Calculated properties

clean (-111) face of HfO2 in the monoclinic phase, F atom (bonded to 3 Hf of the surface) of reacted ClF3 (split into ClF (on O) and 2 × F (on Hf)), adsorbate coverage of 0.76 per nm² | HSE06 ΔSCF on r²SCAN+rVV10 geometries (remark: not checked against measurements; other products may be lower) | F 1s core-level shift vs. the mean of the 3 F atoms bonded to Cl in gas-phase ClF3 -2.43 eV
α-cristobalite SiO2(101) slab with 4.9 single Si–OH groups per square nanometer of surface, reaction O-SiHCl2* + N2O → O-SiCl2(OH)* + N2 (oxidant's insertion; following O-H* + SiHCl3 → O-SiHCl2* + HCl; the grafted Si is bonded to one O of the surface), simulation cell of area 1.63 nm² | HSE06-D3(BJ)//r²SCAN+rVV10 (remark: not checked against measurements) | activation energy from the adsorbed state 2.19 eV | TS energy relative to isolated reactants 1.92 eV | Ea,rev (from adsorbed products) 5.97 eV | overall kinetic barrier (largest E_later − E_earlier over all pairs of states, counting desorption) 2.19 eV
zinc-blende GaP in F-43m, O on P's site next to a vacancy of Ga, charge 0, spin 1, about C3v symmetry, nucleus: Ga with 4 P at 2.36 to 2.39 Å, 2.36 Å from the atom with the most spin, mean of 6 alike | DFT-HSE06 (remark: the isotropic part lacks core polarization) | principal value of A(⁶⁹Ga) closest to zero -2.41 MHz | ⁶⁹Ga principal hyperfine coupling constant (second largest in magnitude) -11.8 MHz | principal value of A(⁶⁹Ga) with the greatest magnitude -13.2 MHz
monoclinic Ga2O3, pair made of Be substituting for Ga and Mg substituting for Ga, most favourable atomic arrangement for each defect charge | DFT-r2SCAN (remark: not checked against measurements) | relaxation volume ΔV_rel of the 0 charge state 0.0 Å^3 | strain derivative of the formation energy in charge state 0 under tensile biaxial strain in the (001) plane -11 meV/% | slope of defect formation energy vs. axial tensile strain, uniaxial stress in the [100] direction, q = 0 17 meV/%
bare (110)-oriented tantalum surface, surface Ta atom (bonded to 10 Ta, and to N of the adsorbate; 0.1 Å above the adsorbate-free surface's top heavy atom; one of 2 alike) beside the adsorbed product of the step N2H4 → NHNH2* + H* (N2H4 dissociates at a bond to H), adsorbate coverage of 0.81 per nm² | r²SCAN ΔSCF on r²SCAN+rVV10 geometries (remark: the product may have lower forms) | Ta 4f7/2 binding energy (referenced to the Fermi level, calibrated to one measured line) 22.03 eV | Ta 4f7/2 binding energy shift relative to the substrate peak 0.46 eV | initial-state contribution to the Ta 4f7/2 core-level shift relative to the substrate peak 0.56 eV | final-state relaxation term in BE(Ta 4f7/2) − BE(substrate Ta 4f7/2) -0.10 eV
hexagonal AlN in P6_3mc, carbon on the nitrogen site at the undissociated basal-plane screw dislocation, Burgers vector 1/3⟨11-20⟩, line along ⟨11-20⟩, core structure: shuffle set, in the middle of a six-membered ring, one defect per 12.4 Å of line | DFT-r2SCAN (remark: this method missed its lab check in Si) | dislocation binding energy of the defect with charge -1, positive if attractive 0.75 eV | dislocation binding energy of the defect with charge +1, positive if attractive 1.97 eV | dislocation binding energy of the defect with charge 0, positive if attractive 1.40 eV
the reaction SiH4* → SiH3* + H* on Si-terminated tetragonal MoSi2(112) precovered with 1.8 C6H6 per nm², 1.65 nm² cell | rev-vdW-DF2 (remark: not checked against measurements; an adsorbed state may be short-lived) | energy change of the surface reaction, each species adsorbed on its own -0.65 eV
orthorhombic Sc3OsC4 in Immm | TASK (remark: not checked against measurements; the lattice has imaginary phonons at 295 K in one or more functionals) | total Fermi surface area, summed over both spins 16.9 Å⁻² | ⟨vF⟩ 5.02 ×10⁵ m/s | DOS at EF 0.253 states/(eV atom)
a-InGaZnO (In:Ga:Zn = 2:3:1), O atom (bonded to 1 In and 2 Ga; 3.87 Å from the defect) at interstitial H (charge -1; as H on metal; nearest metals In at 1.9 Å, In at 1.9 Å, In at 2.8 Å, Ga at 3.0 Å and Ga at 3.1 Å) | LAK on r²SCAN geometries (remark: such values missed their lab check; a learned potential made the glass; usually not the lowest form at this charge; includes a lasting rearrangement of the glass; the sign means little, as η is near 1) | electric quadrupole coupling constant C_Q of the O-17 nucleus 2.73 MHz
an O vacancy with added H near the interface of monoclinic HfO2(001) on amorphous SiO2, 0.5 Å into the monoclinic HfO2 from interface 2 | DFT-r2SCAN (remark: one site in one model; includes a wider rearrangement of the stack; not checked against measurements) | binding energy (positive if bound) relative to interstitial H 3.2 Å into the amorphous SiO2 (Fermi level at mid-gap of monoclinic HfO2) 0.45 eV
the first intermediate in the aqueous cleavage of the Ge-O bond of GeF3-OSi(OH)3 (a cluster model of a silicate of Ge) by OH⁻, 3 further explicit waters, etchant at 1 mol/L, associative path; at this point: adduct | ωB97M-V/SMD//B3LYP-D4 | Wiberg bond order (WBO) of the germanium–oxygen bond to the leaving group 0.77 | central Ge atomic charge (IAO) 1.90 e | IAO partial charge of the leaving oxygen atom -0.99 e
Sb at the Σ5 (001) twist grain boundary in fcc Cu, solute coverage of one atom per 0.64 nm² | DFT-r2SCAN (remark: this method missed its lab check) | E_seg at the most favorable segregation site, relative to a substitutional site in bulk Cu (negative if bound) -0.72 eV
Ir(111), with a quarter layer of O in fcc hollows (2×2), band of the wag of CH2 bonded to two C (2 modes per cell) at the reacting site after the step Ru(EtCp)2 → C14H17Ru* + H* (Ru(EtCp)2 dissociates at a C-H bond of an ethyl's CH3), 1.0 nm² cell | DFT-PBEsol (remark: such values missed their lab check in r2SCAN+rVV10; the product may have lower forms) | harmonic vibrational frequency (intensity-weighted average) 1265 1/cm
pristine (1-102) face of the α polymorph of Al2O3, ordered monolayer of the sulfonic acid C6H6O3S (R-SO3H → RSO3* + H*, R = phenyl, H* on a surface anion), molecules packed at 2.74 per nm², 2 to a cell | rev-vdW-DF2 | ⟨N_bonds⟩ (molecule–surface) 2 per molecule | average O(molecule)–Al(surface) bond distance 1.91 angstrom
hexagonal TaN in P-62m, vacancy-mediated migration of Ir, Ta sublattice, paired with V_Ta, rich limits at the elemental references or the onset of spontaneous vacancy formation, other compounds not considered | optB86b-vdW on r²SCAN geometries (remark: the same calculation in r2SCAN missed its lab check; may not be converged with the cell's size; diffusion in real samples may be far faster) | Ea for diffusion, equilibrium cv, Ta-rich 6.30 eV | Ea for diffusion, equilibrium cv, N-rich 3.62 eV
fluorine-passivated Si(100)-2×1 surface with one fluorine atom on each dimer atom, etch step (*O)(*Si)(*SiF)SiF + HF(g) → (*O)(*Si)SiF2 + *SiHF (HF breaking the Si-Si dimer bond; O inserted in one of its back bonds), in-plane cell area of 1.18 nm² | HSE06-D3(BJ)//r²SCAN+rVV10 with a ωB97M-V cluster correction (remark: not checked against measurements) | ΔE_ads prior to reaction (< 0 when bound) -0.38 eV
CHCHO* → HCO* + CH* on Rh(100) | optB88-vdW//rev-vdW-DF2 (remark: not checked against measurements) | energy change of the surface reaction, each species adsorbed on its own -0.58 eV
surface reaction SiBr2I2_ads → SiBr2I_ads + I_ads on C54-type TiSi2(131) terminated by both Si and Ti atoms (axis convention a < b < c) | harmonic transition-state theory on optB88-vdW//rev-vdW-DF2 (remark: the same calculation in rev-vdW-DF2 missed its lab check on barriers; it probably has a faster way to split; a reactant or product has no intact minimum; further bonds break past the saddle) | log10 of the backward rate constant in site⁻¹ s⁻¹ at 300 °C and unit coverages 0.4
gaseous SiHCl(OCH3)2 | ωB97X-D3(BJ) | total dipole moment 1.46 D
loss of one I atom from adsorbed SiCl2I2 to the Co/Si-terminated CoSi2(110) surface, leaving SiCl2I* and I* | harmonic transition-state theory on rev-vdW-DF2 (remark: this method missed its lab check on barriers) | log10 of the rate constant of the forward reaction in s⁻¹ at 200 °C 10.6 | log10 of the rate constant of the forward reaction in s⁻¹ at 300 °C 11.1 | log10 of the rate constant of the forward reaction in s⁻¹ at 400 °C 11.4 | log10 of the backward rate constant in site⁻¹ s⁻¹ at 300 °C and unit coverages -2.3 | log10 of the reaction probability per gas-surface collision at 300 °C 0.0
gas-phase formation of BBr2N(CH3)2 and HBr from BBr3 and HN(CH3)2 by protonolysis | CCSD(T)//ωB97X-D3(BJ) | enthalpy change from reactants to products at 298 K -83.7 kJ/mol
zircon (ZrSiO4), pair made of F substituting for O and La substituting for Zr, charge +1, spin 1/2, about C1 symmetry, nucleus: Zr with 8 O at 2.05 to 2.31 Å, 2.11 Å from the atom with the most spin | PBEsol on HSE06 geometries (remark: the defect's images may have set the spin's place) | e²qQ/h (⁹¹Zr) -26.8 MHz | Voronoi spin population of the atom -0.009 electrons
CH2C* → CH2* + C* on Al-terminated Ni2Al3(10-11) | RPBE//rev-vdW-DF2 | energy barrier for the surface reaction from the adsorbed initial state 1.77 eV
the reaction AlH2(Me-amd)* → AlH2* + Me-amd* on Al/Cu-terminated θ-CuAl2(101), Me-amd: N,N'-dimethylacetamidinate | r²SCAN+rVV10//rev-vdW-DF2 (remark: the same calculation in rev-vdW-DF2 missed its lab check; the top lies below the separated reactants or products) | energy barrier for the surface reaction from the adsorbed initial state 0.35 eV | apparent activation energy relative to the gas-phase reactant -1.53 eV
metathesis reaction HfH3I + BH3 → HfH4 + BH2I in the gas phase | collision-limit rate theory on ωB97M-V//ωB97X-D3(BJ) (remark: not checked against measurements; no saddle was found, and the real rate may be far lower; the pair may be trapped as a complex) | log10 of an upper bound on the high-pressure-limit rate coefficient in cm³ molecule⁻¹ s⁻¹ at 100 °C -27.6 | log10 of an upper bound on the high-pressure-limit rate coefficient in cm³ molecule⁻¹ s⁻¹ at 200 °C -23.8 | log10 of an upper bound on the high-pressure-limit rate coefficient in cm³ molecule⁻¹ s⁻¹ at 300 °C -21.3 | log10 of an upper bound on the high-pressure-limit rate coefficient in cm³ molecule⁻¹ s⁻¹ at 400 °C -19.5
unmodified NiAl (110) surface, ordered monolayer of the amine C4H11N (R-NH2 → RNH2*, R = butyl), molecules packed at 3.46 per nm², 2 to a cell | BEEF-vdW on rev-vdW-DF2 geometries (remark: this kind of calculation missed its lab check; such changes were mostly too negative) | work function change upon coating -2.45 eV
amorphous In-Zn-O with In:Zn = 1:1, hydroxyl's H at interstitial H (charge +1) | DFT-r2SCAN (remark: such values missed their lab check, which had only other elements; a learned potential made the glass; some sites aren't minima in HSE06; some sites include a lasting rearrangement of the glass) | ²H quadrupole coupling e²qQ/h (C_Q), average magnitude over 28 sites 0.215 MHz | unsigned quadrupolar coupling C_Q of the ²H nucleus, lowest value among 28 sites 0.087 MHz | largest absolute ²H quadrupole coupling constant C_Q among 28 sites 0.295 MHz | standard deviation (1σ) of the magnitude of the ²H quadrupolar coupling constant C_Q over 28 sites 0.056 MHz | ²H quadrupole coupling e²qQ/h (C_Q), average magnitude over the 9 sites with the H-bearing O bonded to 2 In and 1 Zn 0.206 MHz | size of the quadrupole coupling C_Q of ²H, mean over the 8 sites where its O is bonded to 3 In 0.212 MHz
reaction chd* → cyclo[CH2CHCHCHCHCH]* + H* on Ru(0001) precovered with 1.9 (MeCp) per nm², 1.59 nm² cell, chd: 1,3-cyclohexadiene | harmonic transition-state theory on RPBE//rev-vdW-DF2 (remark: may be too fast, as any rise to the separated fragments isn't counted) | log10 of the rate constant of the forward reaction in s⁻¹ at 200 °C 11.2 | log10 of the rate constant of the forward reaction in s⁻¹ at 300 °C 11.5 | log10 of the rate constant of the forward reaction in s⁻¹ at 400 °C 11.7
Y diffusion along the Rh(111)/Al-terminated α-Al2O3(0001) coincidence interface, periodic interface cell with 3:1 surface cells, 30° between the lattices, Al2O3 strain -2.2% × -2.2% | RPBE (remark: the same calculation in r2SCAN missed its lab check; an idealized interface; the cell's two interfaces act on each other across the thin layer) | Em of the substitutional Y–Rh vacancy pair along [-101] 2.03 eV | Em of the substitutional Y–Rh vacancy pair along [1-21] 2.03 eV
rutile GeO2, pair made of Al substituting for Ge and N substituting for O, charge +1, spin 1/2, about C1 symmetry, nucleus: Ge with 6 O at 1.82 to 2.03 Å, 2.78 Å from the atom with the most spin | DD-PBE0 on HSE06 geometries (remark: this charge is never the stable one) | ⁷³Ge quadrupolar coupling constant 22.8 MHz | Voronoi spin population of the atom 0.009 electrons
Nb4N3 in I4/mmm, H trapped at a vacancy of Nb, the lowest of the inequivalent Nb sites, H next to 5 Nb, including the vacancy's formation, H taken from H2 gas, removed Nb referred to the pure element | DFT-r2SCAN (remark: not checked against measurements) | solution energy without ZPE correction 0.98 eV | zero-point-corrected energy of solution ΔE_sol 0.99 eV
V_Ga-H complex near the interface of Al2O3 on GaN(0001), 3.4 Å inside GaN from interface 1, Al2O3/GaN on the (0001) Ga face | DFT-HSE06 (remark: one site in one model; the defect moves or rebonds away from this site; includes a wider rearrangement of the stack; not checked against measurements) | defect passivation energy with a reservoir of H2 molecules and a mid-gap Fermi level in GaN (negative for an exothermic reaction) -1.71 eV